At the r2SCAN+U level, tetragonal SrLa2Mn2O7 in I4mm shows a N_4d(EF) of Sr in states/(eV·Sr atom) of 0.003, a N_5d(EF) of La in states/(eV·La atom) of 0.003, a N_4f(EF) of La in states/(eV·La atom) of 0.003, a N_3d(EF) of Mn in states/(eV·Mn atom) of 0.20 and a N_2p(EF) of O in states/(eV·O atom) of 0.044. According to r2SCAN, orthorhombic Sc3GaO in Cmcm has a N_3d(EF) of Sc in states/(eV·Sc atom) of 0.90, a N_4s(EF) of Ga in states/(eV·Ga atom) of 0.017, a N_4p(EF) of Ga in states/(eV·Ga atom) of 0.21 and a N_2p(EF) of O in states/(eV·O atom) of 0.021. At the r2SCAN level, tetragonal YTaPt6 in P4/mmm shows a N_4d(EF) of Y in states/(eV·Y atom) of 0.026, a N_5d(EF) of Ta in states/(eV·Ta atom) of 0.50 and a N_5d(EF) of Pt in states/(eV·Pt atom) of 0.048. According to r2SCAN, SrNi2P2 in P4/nmm has a N_4d(EF) of Sr in states/(eV·Sr atom) of 0.36, a N_3d(EF) of Ni in states/(eV·Ni atom) of 0.83 and a N_3p(EF) of P in states/(eV·P atom) of 0.45. At the r2SCAN level, cubic Zr3Cu2Zn in Fd-3m shows a N_4d(EF) of Zr in states/(eV·Zr atom) of 1.47, a N_3d(EF) of Cu in states/(eV·Cu atom) of 0.21 and a N_3d(EF) of Zn in states/(eV·Zn atom) of 0.019. At the r2SCAN level, tetragonal Co3IrGa4 in I4/mmm shows a N_3d(EF) of Co in states/(eV·Co atom) of 0.42, a N_5d(EF) of Ir in states/(eV·Ir atom) of 0.30, a N_4s(EF) of Ga in states/(eV·Ga atom) of 0.013 and a N_4p(EF) of Ga in states/(eV·Ga atom) of 0.11. At the r2SCAN level, Sc5Zr2 in C2/c shows a N_3d(EF) of Sc in states/(eV·Sc atom) of 0.77 and a N_4d(EF) of Zr in states/(eV·Zr atom) of 0.92. According to r2SCAN, cubic Ta3RhAl2C in Fd-3m has a N_5d(EF) of Ta in states/(eV·Ta atom) of 0.46, a N_4d(EF) of Rh in states/(eV·Rh atom) of 0.43, a N_3p(EF) of Al in states/(eV·Al atom) of 0.085 and a N_2p(EF) of C in states/(eV·C atom) of 0.086. According to r2SCAN, Ir2CoGa in P4/mmm has a N_5d(EF) of Ir in states/(eV·Ir atom) of 0.39, a N_3d(EF) of Co in states/(eV·Co atom) of 1.75, a N_4s(EF) of Ga in states/(eV·Ga atom) of 0.029 and a N_4p(EF) of Ga in states/(eV·Ga atom) of 0.069. At the r2SCAN level, Ba4Mg3Ga in P4/mmm shows a N_5d(EF) of Ba in states/(eV·Ba atom) of 0.91, a N_4s(EF) of Ga in states/(eV·Ga atom) of 0.039 and a N_4p(EF) of Ga in states/(eV·Ga atom) of 0.92. At the r2SCAN level, tetragonal Mg3AgIn12 in P4/mmm shows a N_4d(EF) of Ag in states/(eV·Ag atom) of 0.048, a N_5s(EF) of In in states/(eV·In atom) of 0.14 and a N_5p(EF) of In in states/(eV·In atom) of 0.32. According to r2SCAN, Mn2Fe2NiIrGa2 in P-4m2 has a N_3d(EF) of Mn in states/(eV·Mn atom) of 0.46, a N_3d(EF) of Fe in states/(eV·Fe atom) of 1.12, a N_3d(EF) of Ni in states/(eV·Ni atom) of 0.40, a N_5d(EF) of Ir in states/(eV·Ir atom) of 0.55, a N_4s(EF) of Ga in states/(eV·Ga atom) of 0.026 and a N_4p(EF) of Ga in states/(eV·Ga atom) of 0.23. At the r2SCAN level, Ag4AuF in P4/mmm shows a N_4d(EF) of Ag in states/(eV·Ag atom) of 0.040, a N_5d(EF) of Au in states/(eV·Au atom) of 0.072 and a N_2p(EF) of F in states/(eV·F atom) of 0.060. At the r2SCAN level, cubic Fe7CoN2 in Fm-3m shows a N_3d(EF) of Fe in states/(eV·Fe atom) of 0.75, a N_3d(EF) of Co in states/(eV·Co atom) of 1.06 and a N_2p(EF) of N in states/(eV·N atom) of 0.084. According to r2SCAN, orthorhombic Cu3Au5 in Cmmm has a N_3d(EF) of Cu in states/(eV·Cu atom) of 0.091 and a N_5d(EF) of Au in states/(eV·Au atom) of 0.093. According to r2SCAN+rVV10, cubic Ce3Pt3Bi4 in I-43d has a N_5d(EF) of Ce in states/(eV·Ce atom) of 0.50, a N_4f(EF) of Ce in states/(eV·Ce atom) of 1.80, a N_5d(EF) of Pt in states/(eV·Pt atom) of 0.25, a N_6s(EF) of Bi in states/(eV·Bi atom) of 0.015 and a N_6p(EF) of Bi in states/(eV·Bi atom) of 0.51. At the r2SCAN level, orthorhombic Zr3AlO in Cmcm shows a N_4d(EF) of Zr in states/(eV·Zr atom) of 0.67, a N_3p(EF) of Al in states/(eV·Al atom) of 0.18 and a N_2p(EF) of O in states/(eV·O atom) of 0.060. According to r2SCAN, Ca4IrZn3 in Pmm2 has a N_3d(EF) of Ca in states/(eV·Ca atom) of 0.52, a N_5d(EF) of Ir in states/(eV·Ir atom) of 0.32 and a N_3d(EF) of Zn in states/(eV·Zn atom) of 0.007. According to r2SCAN, orthorhombic LaHfNi10 in Pmmm has a N_5d(EF) of La in states/(eV·La atom) of 0.28, a N_4f(EF) of La in states/(eV·La atom) of 0.052, a N_5d(EF) of Hf in states/(eV·Hf atom) of 0.40 and a N_3d(EF) of Ni in states/(eV·Ni atom) of 0.67. According to r2SCAN+rVV10, monoclinic PdAuTe4 in P2/m has a N_4d(EF) of Pd in states/(eV·Pd atom) of 0.46, a N_5d(EF) of Au in states/(eV·Au atom) of 0.15, a N_5s(EF) of Te in states/(eV·Te atom) of 0.030 and a N_5p(EF) of Te in states/(eV·Te atom) of 0.50. At the r2SCAN level, tetragonal MgNb2Ir3 in P4/mmm shows a N_4d(EF) of Nb in states/(eV·Nb atom) of 1.26 and a N_5d(EF) of Ir in states/(eV·Ir atom) of 0.49. According to r2SCAN, orthorhombic Mg5AuIn2 in Pbam has a N_5d(EF) of Au in states/(eV·Au atom) of 0.051, a N_5s(EF) of In in states/(eV·In atom) of 0.085 and a N_5p(EF) of In in states/(eV·In atom) of 0.64. According to r2SCAN, cubic ScFe4Sn in F-43m has a N_3d(EF) of Sc in states/(eV·Sc atom) of 1.03, a N_3d(EF) of Fe in states/(eV·Fe atom) of 1.15, a N_5s(EF) of Sn in states/(eV·Sn atom) of 0.050 and a N_5p(EF) of Sn in states/(eV·Sn atom) of 0.73. According to r2SCAN, tetragonal SrZn2InGe in I4mm has a N_4d(EF) of Sr in states/(eV·Sr atom) of 0.27, a N_3d(EF) of Zn in states/(eV·Zn atom) of 0.008, a N_5s(EF) of In in states/(eV·In atom) of 0.024, a N_5p(EF) of In in states/(eV·In atom) of 0.36, a N_4s(EF) of Ge in states/(eV·Ge atom) of 0.020 and a N_4p(EF) of Ge in states/(eV·Ge atom) of 0.18.